{"formula": "Rb2NiO2", "sg": "I4/mmm, no. 139", "xc": "Boltzmann equation in r2SCAN+U", "mean fractional linewidth ⟨Γ/ω⟩ at room temperature from the r2SCAN+U phonon Boltzmann equation [%]": 8.55}
{"formula": "VSCl", "sg": "C2/m", "case": "temperature: 300", "xc": "Boltzmann equation in r2SCAN+U+rVV10", "mean fractional linewidth ⟨Γ/ω⟩ at room temperature from the r2SCAN+U phonon Boltzmann equation [%]": 1.03, "wave-like tunneling fraction of the lattice thermal conductivity at room temperature from the Boltzmann transport equation with r2SCAN+U [%]": 0.78}
{"formula": "CaMg14VO16", "sg": "P4/mmm", "xc": "Boltzmann equation in r2SCAN+U", "mean fractional linewidth ⟨Γ/ω⟩ at room temperature from the r2SCAN+U phonon Boltzmann equation [%]": 0.90}
{"formula": "BaFeF4", "sg": "Cmc2_1, no. 36", "xc": "Boltzmann equation in r2SCAN+U", "mean fractional linewidth ⟨Γ/ω⟩ at room temperature from the r2SCAN+U phonon Boltzmann equation [%]": 9.57}
{"formula": "LiCo8O16", "sg": "P-1, no. 2", "xc": "Boltzmann equation in r2SCAN+U+rVV10", "mean fractional linewidth ⟨Γ/ω⟩ at room temperature from the r2SCAN+U phonon Boltzmann equation [%]": 0.77}
{"formula": "Ca2TaMoO6", "sg": "P21/c", "case": "temperature: 300", "xc": "Boltzmann equation in r2SCAN+U", "mean fractional linewidth ⟨Γ/ω⟩ at room temperature from the r2SCAN+U phonon Boltzmann equation [%]": 1.85, "wave-like tunneling fraction of the lattice thermal conductivity at room temperature from the Boltzmann transport equation with r2SCAN+U [%]": 8.09}
{"formula": "SrCoRuO5", "sg": "P2_1/c, no. 14", "case": "temperature: 300", "xc": "Boltzmann equation in r2SCAN+U", "mean fractional linewidth ⟨Γ/ω⟩ at room temperature from the r2SCAN+U phonon Boltzmann equation [%]": 1.71, "wave-like tunneling fraction of the lattice thermal conductivity at room temperature from the Boltzmann transport equation with r2SCAN+U [%]": 8.02}
{"formula": "MgNi4O8", "sg": "R-3m, no. 166", "case": "temperature: 300", "xc": "Boltzmann equation in r2SCAN+U", "mean fractional linewidth ⟨Γ/ω⟩ at room temperature from the r2SCAN+U phonon Boltzmann equation [%]": 0.60, "wave-like tunneling fraction of the lattice thermal conductivity at room temperature from the Boltzmann transport equation with r2SCAN+U [%]": 1.00}